Calculated properties

DFT (PBEsol) predicts that Sb_Ge in chalcopyrite CdGeAs₂ (1 of 10 replaced) has a substitution energy of 1.00 eV.
PET-OMAD-S (machine-learned potential) gives Mg substituting for Ag (4-fold site) in BaAg2BiP [P4/nmm] (1 in 16) a substitution energy of -1.15 eV.
DFT (PBEsol) predicts that vanadium at the Hg position (site 5 of 7) in Hg₇Se₂Te₅ [P1] (1 of 14 replaced) has a substitution energy of 0.52 eV.
MACE-MPA-0 (machine-learned potential) gives Ge_Co in a sheet of CoAlCl₆ (1 of 4 replaced) a substitution energy of -0.80 eV.